Pt2GaSi2(10-10) (P63/mmc, hexagonal)
functional: DFT (r2SCAN)
adsorption energy of the undissociated H2S molecule with the r²SCAN meta-GGA: -0.41 eV

Fe3Pt2(105) (I4/mmm, tetragonal)
functional: DFT (r2SCAN)
adsorption energy of the undissociated H2S molecule with the r²SCAN meta-GGA: -0.62 eV

BaPdSi (P213), (110) surface
functional: DFT (r2SCAN)
adsorption energy of the undissociated H2S molecule with the r²SCAN meta-GGA: -0.70 eV

BiRhSe(100) (P213, cubic)
functional: DFT (r2SCAN)
adsorption energy of the undissociated H2S molecule with the r²SCAN meta-GGA: -0.88 eV